DFT results

Ba₄Mg₃Al₄O₁₂ [I4/mmm, #139] by r²SCAN => mass density 3.22 g/cm^3, signed distance to the hull of all other phases (positive above) 188 meV/atom, cohesion energy 5.55 eV per atom
Y₆PtCl₁₀ [P1̄, #2] by the study of doping limits (r2SCAN+rVV10, against HSE06's band edges) => lowest Fermi level attainable by p-type doping, referenced to the VBM -0.74 eV
PtSbPo [P213] by r²SCAN => magnetic moment 0.00 μB/atom
ScInSe₃ [Cmc2₁, #36], (010) surface plane by r2SCAN+rVV10 => surface energy per unit area 0.13 J/m^2
Sr2FeTiO6 [I4/m] by r²SCAN => volume per atom 11.7 A^3/atom
ThPtSn [F4̄3m, #216] by r²SCAN => magnetic moment 0.00 μB/atom
Zr₃Au₂C₂ [R3̄m, #166], (0001) surface plane by r²SCAN => r²SCAN adsorption energy E_ads of molecularly adsorbed H₂O -0.26 eV
TlYSe₂ [Fd3̄m, #227], (100) surface plane by HSE06, as a correction to r2SCAN+rVV10 => ionization energy I from DFT-HSE06 4.29 eV, EA (HSE06, most stable surface) 2.74 eV
Li₂TaO₃ [Immm, #71], (103) surface plane by r²SCAN => surface energy per unit area 1.12 J/m^2
HfMo₇N₁₂ [Cm, #8] by r²SCAN => volume per atom 11.3 A^3/atom
Y₃Nb₂CTe₃ [P4/mmm, #123] by r2SCAN+rVV10 => magnetic moment 0.00 μB/atom
Ca2TaRu2 [I4/mmm] by r²SCAN => magnetic moment 0.00 μB/atom
defect chalcopyrite mercury thiogallate [I4̄, #82] by r²SCAN => r2SCAN high-frequency relative permittivity 6.07
Mg3Nb2O8 [C2/m] by r²SCAN => ΔHf -2.95 eV per atom
MgPt₂Si [P6₃/mmc, #194], (112̄2) surface plane by r²SCAN => vacuum work function 4.37 eV
MnFeTi₂O₆ [P1, #1] by r2SCAN+U => overpotential for water oxidation to O₂ 0.45 V, ΔG(OH* → O*) 1.68 eV, OH adsorption free energy 1.53 eV, unsigned offset of the step free energy ΔG(OH → O) from 1.6 eV 0.08 eV
SrMn₃InAl₇Te₁₆ [P1, #1] by HSE06 => calculated band gap Eg 2.58 eV
Rh2SnAs [P21] by r2SCAN+rVV10 => ΔHf -0.36 eV per atom
ReN2 [Pa-3] by r²SCAN => mass density 11.94 g/cm^3, cohesion energy 5.12 eV per atom
C49 TiSi2 [Cmcm], (010) surface by PBEsol => surface energy per unit area 1.92 J/m^2
KAg₂Au₃ [Cmmm, #65] by LDA => magnetic moment 0.00 μB/atom
ZrRh₂SnSb₂ [P4̄2m, #111] by r2SCAN+rVV10 => bulk elastic modulus 133 GPa
Sr₃GeSi₂O₉ [C2/c, #15] by HSE06 => calculated direct band gap 6.05 eV
Cs₂Ba₄CuZn₄Ge₄Si₂₅ [I4̄, #82], (110) surface plane by r²SCAN => surface energy per unit area 0.93 J/m^2
GeMo₃₁O₄₇N [P1, #1] by r2SCAN+U => mass density 6.62 g/cm^3, signed distance to the hull of all other phases (positive above) 21 meV/atom
LiSn₂O₃(OH)₃ [Cm, #8], (001) surface plane by r2SCAN+rVV10 (remark: may be polar) => surface energy per unit area 1.18 J/m^2
K2Cd3Te4 [P-3m1] by r2SCAN+rVV10 => volume per atom 34.8 A^3/atom
Ba₇AgNb₁₆O₄₈ [Pm, #6] by r2SCANh => calculated band gap Eg 1.51 eV
lead sesquioxide [R3̄, #148], H interstitial by the study of a defect in DD-RSH-CAM (with r2SCAN+rVV10's lattice and size correction) => Hi donor transition level below the CBM, calculated with DD-RSH-CAM 0.88 eV, DD-RSH-CAM acceptor transition level of the defect relative to the valence band maximum 2.13 eV, DD-RSH-CAM depth of the defect's deepest level from the nearer band edge 0.88 eV, DD-RSH-CAM formation energy of H_i⁺ at the VBM referenced to H₂ gas -1.75 eV
CoNi₃As₈ [R3̄, #148] by r²SCAN => bulk elastic modulus 129 GPa
Ca₃La₂Co₆ [R3̄m, #166] by r2SCAN+rVV10 => ΔHf 0.05 eV per atom
CaSi₄O₉ [P321, #150], (011̄1) surface plane by r²SCAN (remark: may be polar) => surface energy per unit area 1.37 J/m^2